First-principles data

## amorphous HfO2 with 6.7 F per nm², surface Hf atom (bonded to 6 O, and to Cl of the adsorbate; 3.9 Å below the adsorbate-free surface's top heavy atom) beside intact adsorbed ZrCl4, coverage 0.84 per nm²
HSE06 ΔSCF on r2SCAN+rVV10 geometries results
remark: its lab check passed, but had no case like this; one small patch, and a learned potential made the glass; the surface is metastable, as it has a lower form; a bond of the surface opens; less sure for a transition metal in a compound
Hf 4f7/2 binding energy shift relative to the substrate peak: 0.58 eV